DFT results

Compound; Space group; Functional; Remark; ΔH_f [eV/atom]
PtRh2Ru; No. 123; MACE-MPA-0 (machine-learned potential); -; -0.03
Ag2SeTe2Ti; No. 36; LDA; -; -0.31
As2CaNi2; No. 164; PET-OMat-S (machine-learned potential); -; -0.59
MgCd4Se2Te3; R3m; r2SCAN; -; -0.73
GaO7Si2Y; No. 5; PBEsol; -; -2.87
MgCdPbZnSe4; I-4; WC; -; -0.65
AlRh2Si; No. 123; optPBE-vdW; -; -0.76
Pb4SrY; No. 119; MS-B86bl; -; -0.27
GePdTi; No. 187; r2SCAN; -; -0.66
CrIr5; No. 65; HSE06; -; -0.12
SSe5TiZr2; No. 8; rVV10; -; -1.29
IrRhCdIn; F-43m; HSE06; -; -0.27
Au4RhRu3; No. 21; WC; -; 0.37
Ir3CuAl4; P4/mmm; optPBE-vdW; -; -0.77
Hg4Se3SnTe2; No. 160; TPSS; doubtful: it includes the strain energy of another functional's geometry; -0.15
CdIn2Sr3; No. 123; HSE06; -; -0.41
CuHg7; No. 69; LDA; -; 0.08
Ni2PdZn; No. 123; rMS-RPBEl; -; -0.17
AsGa7N2P4; No. 160; AM05; doubtful: it includes the strain energy of another functional's geometry; -0.26
Ca2CdZnTe2Se2; Pmm2; MACE-MPA-0+D3(BJ) (machine-learned potential); -; -0.96
At3Sc; No. 63; HSE06+D3(BJ); -; -1.41
As2LaNi2Zn; No. 164; r2SCAN; -; -0.73
BaSb2Te4; No. 166; r2SCAN+rVV10; -; -0.60
Cu2InPd3; No. 164; HSE06; -; -0.20